Relaxed structures from a DFT study of the reaction Zn-O + H2 → Zn-H + H-O of one molecule with one Zn-O bond in amorphous Zn2SiO4

They can include metastable forms, forms that only their symmetry keeps from distorting, and reference structures, such as a clean host or a free molecule. Many lattices were held, and may come from another functional. Learned potentials proposed many of the starting structures, and made any amorphous part.

A cell of the film with the gas or its products, at a minimum along the reaction's path (2 H, 64 O, 16 Si and 32 Zn atoms), relaxed in r2SCAN+rVV10:
114
Lattice="11.0656 0.1353 -0.1049 0.1391 10.9908 -0.0523 -0.1065 -0.0518 11.2857" pbc="T T T"
Zn 9.206 7.831 -0.081
Si 0.938 6.145 -0.037
O 0.814 1.894 0.116
Zn 4.706 2.078 0.078
O 2.505 6.536 0.202
O 10.151 10.359 0.194
O 11.088 7.556 0.26
O 4.541 8.088 0.262
O 7.697 6.78 0.546
Zn 0.814 9.357 0.463
O 7.87 9.54 0.634
O 8.741 3.655 0.724
O 0.516 4.738 0.679
O 6.428 2.278 0.829
Zn 6.411 8.281 0.946
O 3.385 1.602 1.336
Zn 1.931 2.951 1.477
Si 9.171 10.167 1.495
Zn 7.797 5.147 1.708
Zn 3.464 8.235 1.962
O 1.738 9.139 2.131
O 8.559 0.596 2.168
O 4.706 10.468 2.323
O 3.064 4.372 2.424
Zn 10.841 4.844 2.458
Zn 6.903 1.514 2.598
O 9.835 9.218 2.621
Si 3.852 0.895 2.738
O 6.182 5.029 2.661
O 5.615 8.198 2.726
O 0.694 3.05 2.938
O 1.004 6.194 2.928
O 9.188 5.538 3.007
Zn 4.814 3.868 3.194
Zn 0.296 7.982 3.248
O 5.024 1.849 3.374
Si 2.451 5.566 3.377
O 3.478 6.831 3.379
Zn 1.226 10.513 3.441
Si 5.444 9.601 3.553
O 2.684 0.635 3.803
Zn 6.034 6.566 3.765
O 6.811 10.329 3.931
O 10.909 1.035 4.019
Zn 9.016 0.705 4.053
O 7.814 7.465 4.198
O 7.573 2.142 4.332
Si 0.413 2.394 4.409
Si 8.847 6.253 4.426
O 0.933 9.125 4.822
O 4.451 9.368 4.803
O 10.461 3.644 4.941
O 2.227 5.004 4.891
O 10.273 6.798 5.061
Zn 7.92 9.17 5.063
O 4.86 3.706 5.238
Zn 3.749 7.612 5.177
Zn 5.848 1.968 5.336
Zn 8.593 3.367 5.375
O 1.577 2.244 5.527
O 8.141 5.231 5.48
Zn 0.406 5.151 5.569
O 5.247 6.352 5.597
O 8.965 10.718 5.641
Zn 2.63 0.611 5.838
Zn 2.731 3.563 6.267
Si 5.102 4.915 6.321
Si 1.382 8.904 6.349
O 2.269 7.527 6.41
O 6.448 0.654 6.686
Si 8.1 0.62 6.839
H 4.978 8.98 6.761
O 8.666 2.15 6.938
Zn 9.885 7.546 6.857
O 3.72 1.814 7.04
O 8.068 8.337 6.954
O 2.269 10.132 6.968
O 6.269 4.423 7.348
O 1.04 4.784 7.411
O 3.798 4.885 7.366
Zn 7.821 5.535 7.421
H 5.07 8.608 7.423
O 0.157 8.685 7.423
O 9.707 5.846 7.821
Zn 2.462 6.261 7.867
Zn 5.844 10.527 7.974
O 8.576 10.91 8.205
Si 10.949 5.03 8.463
Zn 10.309 9.991 8.53
Si 3.577 1.468 8.613
Si 7.726 8.282 8.556
Zn 9.393 2.086 8.73
O 7.143 6.784 8.786
Zn 2.822 9.564 8.905
O 4.23 10.941 8.884
Zn 5.147 4.193 8.981
O 10.764 0.748 9.107
O 2.073 1.627 9.168
O 10.38 3.712 9.201
O 3.095 7.646 9.193
O 6.697 9.371 9.208
O 9.15 8.502 9.374
O 4.482 2.467 9.543
O 0.705 5.836 9.636
Si 1.003 0.855 10.132
O 6.816 3.986 10.159
O 4.647 5.717 10.194
Zn 8.141 10.644 10.216
O 8.142 1.649 10.258
Zn 6.615 5.908 10.418
O 1.723 10.328 10.386
Si 3.694 6.968 10.569
Si 7.475 2.854 11.112
Zn 10.373 3.328 11.148

A cell of the film after the reaction (2 H, 64 O, 16 Si and 32 Zn atoms), relaxed in r2SCAN+rVV10:
114
Lattice="11.0656 0.1353 -0.1049 0.1391 10.9908 -0.0523 -0.1065 -0.0518 11.2857" pbc="T T T"
Zn 9.224 7.859 -0.066
Zn 4.695 2.086 0.103
O 0.819 1.869 0.155
O 2.523 6.535 0.223
O 11.113 7.555 0.227
O 10.173 10.365 0.222
O 4.538 8.101 0.264
Zn 0.817 9.362 0.477
O 7.715 6.805 0.57
O 7.841 9.594 0.606
O 8.757 3.668 0.745
O 0.513 4.741 0.666
O 6.426 2.346 0.829
Zn 6.411 8.302 0.895
O 3.399 1.573 1.373
Zn 1.927 2.909 1.49
Si 9.157 10.176 1.485
Zn 7.804 5.17 1.721
Zn 3.402 8.188 1.914
O 8.523 0.571 2.221
O 1.723 9.134 2.159
O 4.711 10.439 2.342
O 3.052 4.333 2.425
Zn 10.818 4.85 2.428
Zn 6.977 1.705 2.581
O 9.784 9.175 2.593
O 6.188 4.991 2.669
O 5.656 8.157 2.701
Si 3.882 0.882 2.776
O 0.663 3.052 2.926
O 0.991 6.189 2.919
O 9.186 5.548 3.03
Zn 4.803 3.856 3.23
Si 2.435 5.545 3.345
O 3.477 6.804 3.325
Zn 0.254 7.983 3.265
O 5.061 1.835 3.386
Si 5.471 9.544 3.498
Zn 1.248 10.513 3.477
Zn 6.084 6.537 3.762
O 2.734 0.597 3.86
O 10.907 1.031 4.037
Zn 9.003 0.668 4.098
O 6.722 10.274 4.113
O 7.821 7.464 4.231
O 7.598 2.159 4.348
Si 0.389 2.405 4.401
Si 8.859 6.257 4.457
O 4.37 9.216 4.723
O 0.919 9.118 4.841
O 10.452 3.657 4.942
O 2.254 5.048 4.892
O 10.288 6.803 5.084
Zn 3.639 7.359 5.194
Zn 7.885 9.138 5.186
O 4.871 3.677 5.257
Zn 5.878 1.937 5.365
Zn 8.599 3.367 5.436
O 1.581 2.292 5.492
O 8.155 5.235 5.512
Zn 0.418 5.152 5.565
O 5.252 6.315 5.568
H 4.754 9.37 5.666
O 8.92 10.726 5.692
Zn 2.556 0.675 5.908
Zn 2.707 3.584 6.333
Si 5.118 4.89 6.329
O 2.223 7.511 6.447
Si 1.367 8.913 6.374
O 6.423 0.7 6.776
Si 8.061 0.631 6.902
Zn 9.927 7.534 6.911
H 5.132 9.013 6.851
O 8.667 2.154 6.977
O 8.108 8.295 6.986
O 2.287 10.132 6.96
O 3.678 1.849 7.084
O 6.287 4.423 7.358
O 1.061 4.736 7.402
O 3.813 4.91 7.373
Zn 7.843 5.539 7.455
O 0.157 8.717 7.46
Zn 5.655 10.214 7.732
O 9.743 5.82 7.841
Zn 2.457 6.258 7.921
O 8.603 10.929 8.254
Si 10.982 4.99 8.468
Si 7.722 8.28 8.579
Zn 10.302 9.985 8.628
Si 3.624 1.469 8.656
Zn 9.415 2.046 8.761
O 7.147 6.778 8.807
Zn 2.884 9.578 8.92
O 4.278 10.951 8.912
Zn 5.18 4.202 8.996
O 10.819 0.746 9.116
O 2.129 1.64 9.25
O 10.413 3.683 9.218
O 3.091 7.649 9.212
O 6.693 9.384 9.191
O 9.154 8.477 9.388
O 4.526 2.486 9.572
O 0.775 5.802 9.62
O 6.868 4.025 10.145
Si 1.041 0.843 10.164
O 4.663 5.719 10.214
Zn 7.936 10.688 10.171
O 8.143 1.659 10.29
Zn 6.629 5.931 10.445
O 1.758 10.316 10.415
Si 3.705 6.969 10.573
Si 7.49 2.89 11.11
Zn 10.386 3.304 11.161
Si 0.851 6.088 11.237

A cell of the film after the gas was taken out (64 O, 16 Si and 32 Zn atoms), relaxed in r2SCAN+rVV10:
112
Lattice="11.0656 0.1353 -0.1049 0.1391 10.9908 -0.0523 -0.1065 -0.0518 11.2857" pbc="T T T"
Zn 9.242 7.853 -0.125
Si 0.965 6.114 -0.034
O 0.806 1.875 0.124
Zn 4.707 2.077 0.12
O 2.526 6.511 0.209
O 11.106 7.519 0.249
O 10.125 10.212 0.167
O 4.533 8.099 0.28
O 7.725 6.814 0.524
Zn 0.832 9.329 0.462
O 7.774 9.636 0.621
O 8.742 3.645 0.725
O 0.555 4.702 0.687
O 6.435 2.223 0.867
Zn 6.411 8.277 0.95
O 3.367 1.615 1.373
Zn 1.94 3 1.471
Si 9.139 10.146 1.475
Zn 7.806 5.164 1.691
Zn 3.47 8.247 1.988
O 8.65 0.618 2.133
O 1.725 9.137 2.147
O 4.653 10.457 2.367
O 3.084 4.413 2.452
Zn 10.866 4.85 2.472
Zn 6.901 1.364 2.621
O 6.183 5.061 2.638
O 9.752 9.168 2.614
O 5.618 8.209 2.736
Si 3.834 0.905 2.774
O 0.717 3.055 2.948
O 1.019 6.21 2.933
O 9.199 5.535 2.994
Zn 4.841 3.875 3.182
Zn 0.26 7.986 3.25
O 5.024 1.851 3.386
Si 2.468 5.603 3.41
O 3.482 6.881 3.444
Zn 1.247 10.508 3.462
Si 5.481 9.616 3.558
Zn 6.021 6.571 3.78
O 6.873 10.372 3.788
O 2.686 0.636 3.856
Zn 9.059 0.733 4.031
O 10.944 1.039 4.044
O 7.813 7.457 4.176
O 7.589 2.136 4.31
Si 0.435 2.406 4.42
Si 8.846 6.248 4.412
O 0.911 9.121 4.832
O 10.468 3.652 4.937
O 2.226 5.027 4.915
O 4.626 9.392 4.908
Zn 7.976 9.182 4.967
O 10.269 6.798 5.052
O 4.87 3.738 5.234
Zn 5.858 2.018 5.315
Zn 3.823 7.681 5.252
Zn 8.604 3.358 5.351
O 8.142 5.22 5.464
O 1.584 2.274 5.551
Zn 0.403 5.158 5.576
O 5.28 6.367 5.633
O 8.963 10.723 5.614
Zn 2.619 0.645 5.882
Zn 2.729 3.596 6.295
Si 5.118 4.923 6.341
O 2.292 7.553 6.427
Si 1.373 8.91 6.359
O 6.44 0.671 6.621
Si 8.088 0.624 6.808
O 8.668 2.147 6.929
Zn 9.88 7.541 6.851
O 8.066 8.317 6.895
O 2.253 10.146 6.972
O 3.72 1.853 7.067
O 6.276 4.392 7.363
O 1.055 4.772 7.412
O 3.816 4.902 7.388
Zn 7.845 5.489 7.406
O 0.148 8.683 7.434
O 9.727 5.836 7.815
Zn 2.473 6.272 7.876
Zn 5.807 10.557 7.88
O 8.521 10.909 8.183
Si 10.961 5.01 8.463
Si 7.667 8.255 8.48
Zn 10.262 9.985 8.53
Si 3.557 1.48 8.631
Zn 9.362 2.078 8.739
O 7.155 6.74 8.751
Zn 2.827 9.561 8.907
O 4.226 10.947 8.855
Zn 5.143 4.187 9.006
O 10.725 0.729 9.13
O 6.573 9.315 9.059
O 2.04 1.605 9.154
O 10.373 3.698 9.201
O 3.086 7.65 9.211
O 9.057 8.536 9.349
O 4.435 2.475 9.589
O 0.725 5.802 9.64
Si 0.98 0.839 10.135
O 6.782 3.966 10.212
O 4.673 5.739 10.196
Zn 8.042 10.619 10.173
O 8.114 1.628 10.26
Zn 6.645 5.906 10.408
O 1.717 10.318 10.386
Si 3.705 6.974 10.58
Si 7.463 2.825 11.143
Zn 10.37 3.308 11.156

A cell of the film with the gas or its products, at a minimum along the reaction's path (2 H, 64 O, 16 Si and 32 Zn atoms), relaxed in r2SCAN+rVV10:
114
Lattice="11.0656 0.1353 -0.1049 0.1391 10.9908 -0.0523 -0.1065 -0.0518 11.2857" pbc="T T T"
Zn 10.408 3.298 -0.093
Zn 9.001 7.886 -0.072
H 5.695 10.839 -0.06
O 0.758 1.826 0.048
Zn 4.71 1.859 0.036
O 10.947 7.545 0.12
O 2.423 6.571 0.271
O 4.532 8.022 0.429
Zn 0.761 9.296 0.417
O 10.099 10.352 0.375
O 0.436 4.739 0.628
O 7.572 6.686 0.56
O 6.399 2.335 0.791
O 8.692 3.733 0.797
O 7.909 9.269 1.061
Zn 6.376 8.119 1.229
O 3.362 1.525 1.355
Zn 1.896 2.883 1.458
Si 9.117 10.15 1.693
Zn 7.738 5.166 1.781
Zn 3.403 8.258 2.061
O 1.683 9.148 2.101
O 8.442 0.612 2.229
O 2.975 4.417 2.426
Zn 10.782 4.853 2.388
Zn 6.886 1.729 2.568
O 4.736 10.484 2.575
Si 3.8 0.904 2.81
O 6.163 5.063 2.8
O 0.596 3.023 2.869
O 0.936 6.206 2.892
O 9.973 9.455 2.894
O 9.173 5.565 3.042
O 5.525 8.206 3.004
Zn 4.706 3.964 3.193
Zn 0.295 7.972 3.315
O 4.93 1.942 3.392
Si 2.373 5.606 3.398
Zn 1.048 10.511 3.39
O 3.369 6.895 3.498
O 2.579 0.616 3.806
Si 5.515 9.641 3.782
Zn 6.112 6.563 3.95
Zn 8.89 0.701 4.126
O 10.799 1.045 4.056
O 6.931 10.289 4.092
O 7.88 7.524 4.218
O 7.492 2.201 4.331
Si 0.318 2.407 4.363
Si 8.879 6.29 4.461
O 1.033 9.096 4.812
O 10.363 3.651 4.898
O 2.15 5.026 4.898
O 10.312 6.795 5.099
O 4.767 3.854 5.245
Zn 8.029 9.172 5.216
O 4.646 9.467 5.184
Zn 5.712 2.142 5.302
Zn 8.502 3.431 5.34
Zn 3.779 7.657 5.283
O 1.492 2.324 5.467
O 8.129 5.301 5.521
Zn 0.351 5.087 5.58
O 5.265 6.439 5.732
Zn 2.468 0.694 5.822
O 8.931 10.901 5.862
Zn 2.659 3.625 6.301
Si 5.06 4.98 6.401
Si 1.401 8.917 6.358
O 2.3 7.564 6.531
O 6.213 0.784 6.56
Si 7.794 0.811 6.907
O 2.219 10.194 6.941
O 3.603 1.922 6.988
O 8.405 2.331 7.007
Zn 10 7.409 6.974
O 8.333 8.378 6.998
Zn 5.274 10.2 7.047
O 6.221 4.401 7.379
O 1.061 4.706 7.39
O 3.77 4.939 7.446
O 0.12 8.739 7.38
Zn 7.84 5.424 7.481
Zn 10.012 10.299 7.686
O 9.747 5.745 7.875
Zn 2.477 6.297 7.997
O 6.049 8.996 8.239
O 8.117 0.074 8.303
Si 7.468 8.319 8.417
Si 3.493 1.444 8.532
Si 11.025 4.954 8.478
O 4.196 10.92 8.62
Zn 9.339 2.209 8.678
O 7.26 6.73 8.764
Zn 2.852 9.565 8.941
O 1.95 1.52 9.04
Zn 5.08 4.134 9.033
O 10.577 0.666 9.068
O 10.479 3.651 9.235
O 3.077 7.68 9.32
O 4.335 2.419 9.553
O 0.806 5.803 9.599
O 8.503 8.857 9.596
Si 0.889 0.789 10.04
O 6.816 3.976 10.102
Zn 8.815 10.793 10.16
O 4.586 5.699 10.259
O 1.63 10.289 10.34
O 8.354 1.783 10.368
Zn 6.558 5.921 10.35
H 5.341 10.762 10.503
Si 3.66 6.963 10.68
Si 7.483 2.919 11.126
Si 0.77 6.101 11.226

A cell of the film with the gas or its products, at a minimum along the reaction's path (2 H, 64 O, 16 Si and 32 Zn atoms), relaxed in r2SCAN+rVV10:
114
Lattice="11.0656 0.1353 -0.1049 0.1391 10.9908 -0.0523 -0.1065 -0.0518 11.2857" pbc="T T T"
Zn 10.446 3.335 -0.072
Zn 4.949 1.369 0.033
Zn 9.002 7.884 -0.041
O 0.791 1.857 0.057
O 10.945 7.581 0.118
O 2.416 6.598 0.274
O 4.527 8.035 0.419
Zn 0.73 9.335 0.424
O 10.074 10.394 0.371
O 0.421 4.784 0.644
O 7.567 6.695 0.581
O 8.728 3.745 0.805
O 6.373 2.479 0.854
O 7.916 9.289 1.06
Zn 6.365 8.162 1.197
O 3.421 1.506 1.366
Zn 1.988 2.851 1.473
Si 9.12 10.17 1.705
Zn 7.752 5.175 1.801
Zn 3.405 8.304 2.049
O 1.669 9.17 2.1
O 8.432 0.618 2.264
O 3.006 4.432 2.427
Zn 10.801 4.848 2.407
Zn 6.914 1.8 2.568
O 4.697 10.424 2.596
Si 3.817 0.882 2.817
O 0.657 3.031 2.875
O 6.21 5.025 2.868
O 0.943 6.215 2.909
O 9.973 9.461 2.9
O 5.569 8.169 2.998
O 9.194 5.576 3.065
Zn 4.732 3.924 3.171
Zn 0.308 7.99 3.308
O 4.957 1.898 3.427
Si 2.391 5.617 3.389
Zn 1.06 10.532 3.391
O 3.368 6.922 3.479
O 2.596 0.614 3.833
Si 5.519 9.597 3.772
Zn 6.129 6.546 3.983
Zn 8.904 0.729 4.149
O 10.814 1.062 4.055
O 6.901 10.283 4.139
O 7.892 7.52 4.251
O 7.519 2.216 4.353
Si 0.346 2.419 4.364
Si 8.895 6.289 4.489
O 1.043 9.121 4.827
O 10.388 3.668 4.884
O 2.176 5.045 4.898
O 10.319 6.811 5.138
Zn 8.083 9.185 5.197
O 4.627 9.399 5.165
Zn 5.745 2.126 5.305
O 4.755 3.821 5.267
Zn 3.745 7.587 5.288
Zn 8.537 3.432 5.382
O 1.5 2.317 5.496
Zn 0.375 5.111 5.58
O 8.152 5.299 5.556
Zn 2.477 0.679 5.832
O 5.249 6.409 5.758
O 8.95 10.902 5.872
Zn 2.689 3.613 6.264
Si 5.047 4.946 6.429
Si 1.397 8.908 6.369
O 2.271 7.541 6.542
O 6.232 0.769 6.588
Si 7.819 0.801 6.928
Zn 5.368 10.096 6.857
O 3.632 1.856 7.005
O 8.418 2.323 7.035
Zn 9.966 7.439 7.002
O 8.288 8.39 7.01
O 2.259 10.16 6.979
O 6.209 4.38 7.409
O 1.014 4.728 7.4
O 0.116 8.762 7.398
O 3.743 4.896 7.457
Zn 7.811 5.433 7.51
Zn 10.062 10.344 7.773
O 9.703 5.797 7.946
Zn 2.446 6.254 8.008
O 8.151 0.069 8.326
O 6.042 9.113 8.278
Si 7.429 8.343 8.426
Si 10.987 4.979 8.498
Si 3.527 1.506 8.571
O 7.146 6.764 8.736
O 4.212 10.891 8.656
Zn 9.287 2.213 8.755
Zn 2.716 9.513 8.91
O 1.99 1.508 9.047
O 10.609 0.737 9.058
Zn 5.113 4.096 9.108
O 10.45 3.671 9.253
O 3.081 7.665 9.305
H 4.902 10.745 9.371
O 4.406 2.372 9.605
O 0.8 5.817 9.608
O 8.449 8.845 9.628
Si 0.899 0.821 10.051
O 6.889 4.02 10.091
Zn 8.597 10.765 10.246
O 4.584 5.699 10.27
O 1.615 10.302 10.334
O 8.268 1.754 10.407
Zn 6.56 5.943 10.363
Si 3.659 6.964 10.681
H 5.496 10.875 10.823
Si 7.473 2.953 11.162
Si 0.763 6.13 11.233

A cell of the film after the reaction (2 H, 64 O, 16 Si and 32 Zn atoms), relaxed in r2SCAN+rVV10:
114
Lattice="11.0656 0.1353 -0.1049 0.1391 10.9908 -0.0523 -0.1065 -0.0518 11.2857" pbc="T T T"
Zn 10.495 3.342 -0.088
Zn 5.061 1.439 -0.021
O 10.946 7.608 0.026
O 0.856 1.882 0.105
O 2.406 6.625 0.247
O 4.496 8.056 0.359
O 7.622 6.796 0.52
Zn 0.758 9.329 0.508
O 10.121 10.293 0.545
O 0.41 4.823 0.629
O 6.403 2.61 0.837
O 8.773 3.816 0.778
O 7.797 9.441 0.888
Zn 6.338 8.195 1.122
O 3.536 1.507 1.293
Zn 2.056 2.843 1.449
Si 9.03 10.151 1.728
Zn 7.762 5.273 1.757
Zn 3.328 8.136 1.989
O 1.631 9.075 2.219
O 8.319 0.567 2.349
O 3.011 4.427 2.387
Zn 10.789 4.834 2.382
Zn 6.964 1.963 2.545
O 4.834 10.485 2.494
Si 3.918 0.913 2.765
O 6.203 5.075 2.806
O 0.73 3.058 2.853
O 0.916 6.209 2.943
O 5.516 8.136 2.892
O 9.631 9.291 3.019
Zn 4.745 3.96 3.145
O 9.175 5.516 3.079
O 5.014 1.954 3.402
Si 2.361 5.568 3.383
Zn 0.201 7.984 3.417
O 3.366 6.851 3.474
Zn 1.207 10.522 3.458
Si 5.392 9.526 3.7
O 2.705 0.616 3.787
O 10.88 1.062 3.934
Zn 6.042 6.552 3.98
Zn 8.975 0.892 4.143
O 7.813 7.455 4.217
O 7.568 2.333 4.32
Si 0.417 2.411 4.323
O 6.702 10.105 4.41
Si 8.839 6.256 4.479
O 10.448 3.648 4.843
Zn 8.414 9.214 4.809
O 2.17 4.984 4.888
O 0.838 9.186 4.92
O 4.373 9.369 5.002
O 10.271 6.831 5.099
Zn 5.807 2.205 5.303
O 4.759 3.85 5.255
Zn 3.589 7.567 5.298
Zn 8.626 3.448 5.443
O 1.551 2.243 5.469
Zn 0.364 5.14 5.535
O 8.163 5.291 5.604
O 5.16 6.449 5.757
O 8.921 10.921 5.751
Zn 2.545 0.611 5.858
Zn 2.669 3.552 6.298
Zn 5.798 10.024 6.291
Si 4.991 4.978 6.425
O 2.093 7.522 6.516
Si 1.253 8.937 6.456
O 6.311 0.882 6.589
Si 7.921 0.815 6.879
O 8.229 8.399 6.871
O 3.66 1.784 7.036
O 8.554 2.322 7.027
Zn 9.901 7.45 6.963
O 2.191 10.142 7.028
O 6.164 4.449 7.415
O 0.92 4.709 7.358
O 3.677 4.886 7.439
O 11.092 8.886 7.44
Zn 7.769 5.482 7.551
O 9.644 5.85 8.018
Zn 2.363 6.244 7.979
O 6.065 9.34 8.058
O 8.169 0.153 8.335
Si 7.393 8.426 8.271
Si 10.932 4.973 8.486
Zn 9.959 10.084 8.457
Si 3.626 1.397 8.602
H 5.09 10.316 8.644
O 6.999 6.901 8.676
Zn 9.349 2.084 8.797
Zn 2.714 9.519 8.938
O 4.216 10.814 8.854
Zn 5.122 4.106 9.107
O 10.702 0.7 9.16
O 2.108 1.466 9.155
O 10.42 3.66 9.246
O 3.082 7.643 9.247
O 8.429 8.962 9.489
O 4.541 2.331 9.563
O 0.816 5.785 9.572
Si 0.985 0.799 10.135
O 6.94 4.113 10.054
Zn 7.662 10.882 10.236
O 4.591 5.696 10.265
Zn 6.565 6.018 10.336
O 8.233 1.776 10.428
O 1.677 10.276 10.45
Si 3.648 6.962 10.627
H 5.912 0.055 10.835
Si 7.514 3.047 11.133
Si 0.751 6.144 11.186
Zn 8.924 7.997 11.159

A cell of the film with the gas or its products, at a minimum along the reaction's path (2 H, 64 O, 16 Si and 32 Zn atoms), relaxed in r2SCAN+rVV10:
114
Lattice="11.0656 0.1353 -0.1049 0.1391 10.9908 -0.0523 -0.1065 -0.0518 11.2857" pbc="T T T"
Zn 9.041 7.893 -0.075
H 6.633 10.504 -0.108
O 0.793 1.837 -0.01
Si 0.858 6.107 0.065
O 2.44 6.443 0.329
O 10.114 10.286 0.345
O 10.981 7.516 0.442
O 4.56 7.934 0.405
O 7.635 6.619 0.491
Zn 0.848 9.424 0.481
O 6.409 2.178 0.612
O 0.415 4.667 0.683
O 8.673 3.642 0.827
O 3.452 1.512 1.22
Zn 6.439 8.015 1.204
O 8.05 9.093 1.266
Zn 1.966 2.821 1.417
Si 9.21 10.11 1.721
Zn 7.813 5.14 1.765
Zn 3.508 8.25 2.064
O 8.525 0.569 2.221
O 1.755 9.098 2.16
Zn 6.957 1.711 2.429
O 3.054 4.364 2.4
Zn 10.806 4.715 2.475
O 4.732 10.431 2.482
Si 3.846 0.895 2.674
Zn 0.24 7.811 2.682
O 6.231 5.044 2.781
O 0.742 2.976 2.917
O 0.979 6.095 2.891
O 10.206 9.498 2.892
O 9.256 5.643 3.016
O 5.57 8.172 2.953
Zn 4.795 3.896 3.095
O 5.032 1.884 3.274
Si 2.442 5.545 3.363
O 3.411 6.848 3.449
Zn 1.043 10.425 3.504
O 2.592 0.706 3.644
Si 5.535 9.627 3.7
Zn 6.181 6.544 3.928
O 6.934 10.3 4.027
Zn 8.959 0.8 4.107
O 10.859 1.083 4.133
O 7.601 2.286 4.189
O 7.915 7.55 4.216
Si 0.456 2.408 4.428
Si 8.951 6.344 4.455
O 10.521 3.703 4.93
O 2.206 4.98 4.867
O 10.353 6.871 5.13
O 4.637 9.437 5.071
Zn 5.855 2.064 5.151
O 4.797 3.728 5.231
Zn 3.808 7.623 5.221
Zn 7.982 9.203 5.222
Zn 8.624 3.452 5.306
O 1.565 9.899 5.343
O 8.196 5.312 5.476
O 1.621 2.265 5.569
Zn 0.449 5.224 5.62
Zn 2.53 0.53 5.686
O 5.277 6.367 5.666
O 9.001 10.884 5.794
Zn 2.766 3.609 6.183
Si 5.106 4.907 6.342
O 2.245 7.47 6.365
O 6.308 0.75 6.453
Si 1.75 9 6.673
Si 7.859 0.785 6.857
O 8.494 2.3 6.925
Zn 5.055 10.299 6.934
Zn 10.081 7.578 6.971
O 8.327 8.425 7.002
O 3.792 1.202 7.051
O 6.284 4.418 7.336
O 3.781 4.849 7.346
Zn 7.817 5.6 7.397
O 1.05 4.924 7.481
O 0.301 8.843 7.458
O 2.916 9.746 7.507
Zn 10.158 10.425 7.53
O 9.69 5.919 7.897
Zn 2.548 6.289 7.919
O 6.028 9.242 8.161
O 8.35 11.044 8.189
Si 7.387 8.437 8.384
Si 10.952 5.12 8.523
Zn 9.403 2.259 8.61
Si 3.515 1.321 8.654
O 7.04 6.848 8.655
O 1.912 1.444 8.899
Zn 5.174 4.117 8.999
O 10.597 0.659 9.058
O 10.443 3.751 9.197
O 4.217 2.572 9.424
O 3.135 7.495 9.37
Zn 3.236 9.454 9.406
O 4.124 0.119 9.606
O 8.393 8.859 9.642
O 0.598 5.953 9.735
Si 0.925 0.771 10.005
O 6.931 3.959 10.026
Zn 8.906 10.796 10.082
O 8.474 1.791 10.314
O 4.655 5.554 10.343
Zn 6.627 5.899 10.264
O 1.658 10.293 10.389
H 6.191 10.39 10.504
Si 3.691 6.782 10.736
Zn 4.664 1.463 11.049
Si 7.513 2.867 11.062
Zn 10.299 3.226 11.142

A cell of the film with the gas or its products, at a minimum along the reaction's path (2 H, 64 O, 16 Si and 32 Zn atoms), relaxed in r2SCAN+rVV10:
114
Lattice="11.0656 0.1353 -0.1049 0.1391 10.9908 -0.0523 -0.1065 -0.0518 11.2857" pbc="T T T"
Zn 9.077 7.833 -0.054
Zn 4.978 1.603 -0.033
O 0.874 1.857 0.07
Si 0.897 6.143 0.053
O 10.196 10.304 0.202
O 2.454 6.583 0.295
O 10.989 7.515 0.45
O 4.602 7.984 0.358
O 7.629 6.657 0.543
Zn 0.904 9.389 0.489
O 8.838 3.813 0.729
O 0.526 4.699 0.69
O 6.519 2.497 0.801
O 8.035 9.216 1.018
Zn 6.461 8.115 1.192
O 3.517 1.455 1.252
Zn 2.025 2.782 1.503
Si 9.226 10.179 1.55
Zn 7.868 5.181 1.811
Zn 3.528 8.2 2.052
O 8.551 0.587 2.194
O 1.783 9.061 2.151
O 3.088 4.309 2.408
Zn 7.023 1.747 2.509
Zn 10.855 4.706 2.46
O 4.712 10.36 2.549
Si 3.847 0.834 2.733
Zn 0.256 7.793 2.71
O 10.177 9.482 2.722
O 6.285 4.99 2.798
O 0.718 2.938 2.938
O 1.026 6.08 2.941
O 5.626 8.129 2.949
O 9.319 5.63 3.031
Zn 4.846 3.845 3.119
O 5.032 1.815 3.335
Si 2.481 5.484 3.389
O 3.483 6.77 3.427
Zn 0.949 10.436 3.415
O 2.562 0.66 3.67
Si 5.592 9.575 3.711
Zn 6.236 6.494 3.942
O 6.989 10.267 4.01
O 10.704 1.043 4.072
Zn 8.825 0.587 4.215
O 7.97 7.511 4.176
O 7.553 2.164 4.32
Si 0.332 2.346 4.422
Si 8.992 6.301 4.486
O 10.448 3.675 4.936
O 2.252 4.883 4.885
O 4.751 9.338 5.114
O 4.827 3.717 5.201
O 10.379 6.826 5.178
Zn 3.85 7.554 5.185
Zn 8.014 9.123 5.239
O 1.327 9.712 5.165
Zn 5.786 1.979 5.255
Zn 8.57 3.38 5.353
O 8.193 5.262 5.467
O 1.456 2.165 5.583
Zn 0.476 5.163 5.609
Zn 2.326 0.435 5.743
O 5.328 6.332 5.687
O 8.817 10.757 5.99
Zn 2.835 3.415 6.133
Si 5.135 4.862 6.343
O 2.318 7.463 6.309
Si 1.598 8.927 6.539
O 6.202 0.69 6.627
O 3.649 1.714 6.947
O 8.221 8.127 6.907
Zn 5.032 10.122 6.925
Si 7.787 0.695 7.038
O 8.488 2.195 7.023
Zn 10.116 7.653 7.025
O 2.783 9.91 7.17
O 6.314 4.307 7.308
O 3.836 4.818 7.378
Zn 7.866 5.449 7.428
O 1.085 4.943 7.468
O 0.402 8.714 7.597
Zn 2.584 6.275 7.837
O 9.698 5.898 7.907
Zn 9.817 2.222 8.348
O 6.179 9.136 8.292
Si 7.487 8.171 8.352
Si 3.604 1.423 8.535
Si 10.998 5.155 8.504
O 7.822 0.228 8.631
O 7.002 6.674 8.705
O 4.381 10.93 8.808
O 2.064 1.49 9.045
Zn 5.139 4.123 8.987
O 10.708 0.704 9.115
Zn 2.944 9.493 9.095
O 10.575 3.74 9.164
O 3.164 7.568 9.273
O 4.469 2.4 9.522
O 8.626 8.616 9.472
Zn 9.574 10.314 9.538
Zn 6.233 10.62 9.53
H 8.047 1.315 9.64
O 0.621 5.979 9.731
O 6.897 4.041 10.033
Si 1.017 0.81 10.082
O 8.473 1.942 10.307
O 4.577 5.584 10.302
Zn 6.526 5.915 10.395
O 1.762 10.318 10.419
Si 3.692 6.883 10.669
H 5.851 0.075 11.102
Si 7.569 3.06 11.105
Zn 10.434 3.289 11.099
